Calculated properties

Calculations on a surface Ru atom (bonded to 6 Al and 4 Ru, and to N of the adsorbate; 0.2 Å above the adsorbate-free surface's top heavy atom; one of 2 alike) beside intact adsorbed SiH(NMe2)3 on bare RuAl(110) surface (adsorbed at an areal density of 1.00/nm²) with PBEsol ΔSCF on r²SCAN+rVV10 geometries (remark: its lab check passed, but had no case like this; at best metastable, as a reacted form is lower) yield a Ru 3d5/2 CLS relative to the substrate component of 0.16 eV.